| crystal | space group | theory | heat of formation [eV atom⁻¹] |
|---|---|---|---|
| Ni3Pt13Cu2 | P31m | DFT-r2SCAN | -0.10 |
| Mg2HfTiO6 | R3 | r2SCAN+U | -3.37 |
| SbAsSeS2 | P21/c | r2SCAN+D4 | -0.22 |
| Rh3Si | I4/mcm | DFT-r2SCAN | -0.52 |
| CsAcSiO4 | Pnma | DFT-r2SCAN | -3.11 |
| NbMo7Ge4Si12 | P4/mmm | DFT-r2SCAN | -0.38 |
| Zr12Au4C9Bi6 | P31m | DFT-r2SCAN | -0.69 |
| CsBaTi5NbSb8 | Fmm2 | r2SCAN+rVV10 | -0.66 |